Calculated properties

HSE06 gives interstitial H atom in the vicinity of the a-HfO2/a-InGa3Zn2O8 interface (distance to interface 1 = 4.9 Å, in a-InGa3Zn2O8, CN(O) = 1 at q = +1, CN(Ga) = 1 and CN(Zn) = 1 at q = -1) (remark: one site in one model; a metastable level; a charge may be bound only by the small cell; this method missed its lab check; includes rebonding) a vertical level above valence band of amorphous InGa3Zn2O8 (charge 0 to -1) of 3.27 eV, a relaxation energy after the vertical transition (charge 0 to -1) of 1.77 eV, a vertical level above valence band of amorphous InGa3Zn2O8 (charge -1 to 0) of 0.41 eV, a relaxation energy after the vertical transition (charge -1 to 0) of 1.09 eV and a mass-weighted displacement ΔQ between the charge states (0/-1) of 8.5 amu^½ Å.
r²SCAN+rVV10 gives polar orthorhombic (Pca21) ZrO2 with La on 12.5% of the cation sites and compensating vacancies on 3.12% of the O sites, with the dopants clustered on neighbouring sites (stress-free, Zr28La4O62 cell, single domain, axis 1 the long one and 3 along the polarization as counted from fluorite) (remark: not checked against measurements; the polar phase is strongly distorted) an elastic constant C44 of 64 GPa, an elastic constant C55 of 32 GPa and an elastic constant C66 of 84 GPa.
LAK gives tetragonal AgTi2 in I4/mmm (after r2SCAN structural relaxation) a product ρλ of resistivity and mean free path (constant mean free path, along a) of 18.2 ×10⁻¹⁶ Ω m², a product ρλ of resistivity and mean free path (constant mean free path, along c) of 11.1 ×10⁻¹⁶ Ω m² and a product ρλ of resistivity and mean free path (constant mean free path, from the conductivity's mean over directions) of 15.0 ×10⁻¹⁶ Ω m².
r²SCAN+rVV10//rev-vdW-DF2 predicts that the reaction SiCl* → Cl* + Si* on Si-terminated TiSi(210) (axes b < c < a) (remark: not checked against measurements) has a reaction energy (each species adsorbed separately) of -0.33 eV.